Formula	Symmetry	Case	Method	Remark	Result
amorphous In-Ga-Zn-O (In:Ga:Zn = 1:2:1)	-	Zn atom (bonded to 4 O; 3.68 Å from the defect) at an O vacancy (charge 0; the missing O was bonded to 2 Ga and 1 Zn; nearest metals Zn at 1.6 Å, Ga at 1.7 Å, Ga at 2.3 Å, Ga at 2.8 Å and Zn at 3.7 Å)	r2SCAN	such values missed their lab check; a learned potential made the glass	C_Q(⁶⁷Zn) -27.0 MHz; η<sub>Q</sub> 0.45
reaction Ta((CH3)3CN)(N(CH3)2)3* → Ta(CH3C(CH2)(CH3)N)(N(CH3)2)3* + H* on N-terminated ε-TaN(10-11)	-	-	rev-vdW-DF2	this method missed its lab check	forward barrier E<sub>a</sub>,fwd, referenced to the adsorbed reactant 0.43 eV; E<sub>TS</sub> relative to the gas-phase reactant -3.61 eV
zincite (zinc oxide)	-	Pt incorporated on the Zn sublattice, q = -1, S = 1/2, approximate Cs symmetry	r2SCAN on HSE06 geometries	-	net spin magnetization summed over all O sites 0.34 electrons; net spin magnetization summed over all Pt sites 0.57 electrons; net spin magnetization summed over all Zn sites 0.09 electrons
GaN(10-10) with 1.0 × 10¹⁴ HF cm⁻² adsorbed, terminated by one F on each top Ga and one H on each top N	-	removal of one surface atom as GaF3(g), 0.99 nm² slab cell	rev-vdW-DF2//r2SCAN+rVV10	not checked against measurements; an upper bound	E<sub>removal</sub> (easiest site found, any ligands from the surface) 3.87 eV
hexagonal lanthanum oxide	P-3m1, no. 164	Cr incorporated on the La sublattice, total magnetic moment 5 μB for q = -2 and 4 μB for q = -3	HISS	one charge is never the lowest (negative U); the spin is unsure; it has rearranged away from the named sites; the host also self-traps holes; such values missed their lab check	vertical luminescence energy for valence-band hole capture, initial defect charge -3 4.51 eV
bare CoSi2(111), ending in a Si-Co-Si trilayer	-	ordered monolayer of the carboxylic acid C7H6O2 (R-COOH → RCOO* + ½ H2, R = phenyl)	BEEF-vdW on rev-vdW-DF2 geometries	not checked against measurements; a small difference, which magnifies errors	reaction energy per additional molecule as coverage goes from 3.28 to 4.10 nm⁻² (negative if favourable) -2.7 eV
amorphous gallium-zinc oxide (1:2 Ga:Zn)	-	O atom (bonded to 1 Ga and 2 Zn; 2.69 Å from the defect) at an O vacancy (charge 0; the missing O was bonded to 1 Ga and 3 Zn; nearest metals Zn at 1.4 Å, Ga at 1.7 Å, Zn at 1.9 Å, Zn at 2.4 Å and Zn at 3.4 Å)	r2SCAN	such values missed their lab check; a learned potential made the glass	¹⁷O NMR quadrupolar coupling parameter C_Q 4.11 MHz; η<sub>Q</sub> 0.42
the reaction Al(CH3CH(CH2)CH3)(CH3)* → Al(CH3CH(CH2)CH3)* + CH3* on Al-terminated D023-ZrAl3(110)	-	-	harmonic transition-state theory on optB88-vdW//rev-vdW-DF2	the same calculation in rev-vdW-DF2 missed its lab check on barriers; no saddle, as the path falls straight to the products	log10(k<sub>f</sub>/s⁻¹) at 200 °C 12.6; log10(k<sub>f</sub>/s⁻¹) at 300 °C 12.6; log10(k<sub>f</sub>/s⁻¹) at 400 °C 12.5; log₁₀(k_−1/s⁻¹), reverse step, per site with θ = 1 for each reacting adsorbate, T = 300 °C 11.0
amorphous In-Zn oxide (In:Zn = 1:2)	-	defect-free, quenched sample 3	r2SCAN ΔSCF	such values missed their lab check; a learned potential made the glass	shift in the average binding-energy separation (O 1s minus In 3d) with respect to crystalline In<sub>2</sub>O<sub>3</sub> -0.01 eV; shift in the average binding-energy separation (O 1s minus Zn 2p) with respect to crystalline ZnO -0.45 eV
cubic C (carbon)	Fd-3m, no. 227	O substitutional, total magnetic moment 1 μB for q = +1 and 0 μB for q = 0	HSE06	the spin is unsure; may be a broken-symmetry spin state; such values missed their lab check	spectral width of the emission at T = 0 K (h⁺ capture, initial q = 0) 0.18 eV
As on Ga's site near the interface of pseudomorphic In0.5Ga0.5As on InP(001)	-	8.1 Å into the In0.5Ga0.5As from interface 1, at a site bonded to 4 As	HSE06	one site in one model; this method missed its lab check	effective Hubbard correlation energy U of the defect at charge +1 0.28 eV
zinc-blende GaAs	F-43m	S on As's site next to a vacancy of Ga, charge 0, spin 1, about Cs symmetry, nucleus: As with 4 Ga at 2.45 to 2.48 Å, 4.11 Å from the atom with the most spin, mean of 2 alike	PBEsol on HSE06 geometries	the ground state is unsure; the isotropic part lacks core polarization; in a test radical the isotropic part was over 25% off the all-electron value	⁷⁵As isotropic hyperfine coupling constant a<sub>iso</sub> 10.3 MHz; axial hyperfine interaction parameter b for ⁷⁵As (where A∥ = a + 2b) 6.75 MHz